Computed values

DFT-PBEsol gives the (001) surface of CoTa2O6 [P42/mnm] (9.0 Å film) a largest spin moment on one atom of 2.526 μB. SCAN gives AsCrCsPTe$_7$ [P1] a largest spin moment on one atom of 3.113 μB. DFT (LDA) gives Al$_{As}^{0}$ (next to 1 Al and 3 Ga) in AlAs$_3$Ga$_2$ [P2$_1$] (24-site supercell) a largest spin moment on one atom of 0.000 μB. HSEsol gives MnSb2Se4 [P-1] (remark: not the ground state) a largest spin moment on one atom of 4.479 μB. DFT-PBEsol predicts that a neutral Hf vacancy in Cs2HfCl6 [Fm-3m] (36-atom cell) (remark: doubtful) has a largest spin moment on one atom of 0.394 μB. WC predicts that MoO$_6$V$_3$ [R3] (remark: doubtful) has a largest spin moment on one atom of 1.366 μB. revPBE gives Co$_3$FeSi$_4$ [R3] a largest spin moment on one atom of 0.397 μB. DFT-PBEsol predicts that pyrophanite (manganese titanate) [R$\bar{3}$] (remark: not the ground state) has a largest spin moment on one atom of 4.297 μB. Measurements on it find an ordered moment of 4.55 μB (I, for Mn, neutron diffraction). DFT-PBE gives Hg$_2$MnS$_3$ [I$\bar{4}$m2] a largest spin moment on one atom of 4.108 μB. WC gives alpha-iron(III) fluoride (remark: not the ground state) a largest spin moment on one atom of 4.177 μB. Experiment gives FeF3 (R-3c) an ordered moment of 4.45 μB (rhombohedral, for Fe, neutron diffraction). DFT-PBE predicts that HfO$_6$RuSr$_2$ [I4/m] has a largest spin moment on one atom of 1.399 μB. hybrid DFT (HSE06) gives MgMnS$_2$ [Cm] (remark: not the ground state) a largest spin moment on one atom of 4.485 μB. hybrid DFT (HSE06) predicts that AlO$_3$Ti [R3c] has a largest spin moment on one atom of 0.703 μB. DFT (r2SCAN) gives Cs2MnF6 [Fm-3m] a largest spin moment on one atom of 2.773 μB. DFT (LDA) predicts that a neutral Ge vacancy (next to 2 Ge and 2 Si) in Ge5Si [Cm] (30-atom cell) has a largest spin moment on one atom of 0.002 μB. LAK gives As$_{i}^{0}$ in ordered AlSb$_{0.25}$P$_{0.25}$As$_{0.5}$ [Pm] (32-site supercell) a largest spin moment on one atom of 0.183 μB. DFT-PBE gives V$_{Si}^{0}$ in ordered MgGe$_{0.5}$Si$_{0.5}$N$_2$ [Pc] (32-site supercell) a largest spin moment on one atom of 0.530 μB. DFT-PBEsol predicts that a neutral Li vacancy (6-fold site) in Li4NI [R-3m] (24-atom cell) has a largest spin moment on one atom of 0.153 μB. DFT-PBEsol predicts that V$_{La}^{0}$ in A-type lanthanum oxide (30-site supercell) has a largest spin moment on one atom of 0.244 μB. DFT-PBEsol predicts that F$_4$InTi [P$\bar{4}$3m] has a largest spin moment on one atom of 0.783 μB. DFT-PBEsol predicts that spinel CdCr2Se4 [Fd-3m] has a largest spin moment on one atom of 2.821 μB. r2SCAN+rVV10 gives Ga3FeO6 [R3] a largest spin moment on one atom of 4.117 μB. DFT-PBE predicts that spinel nickel germanate has a largest spin moment on one atom of 1.564 μB. Experimentally, Ni2GeO4 (Fd-3m) has an ordered moment of 2.2 μB (spinel, for Ni, neutron diffraction). hybrid DFT (HSE06) predicts that O$_4$SnV [Cmmm] has a largest spin moment on one atom of 1.012 μB.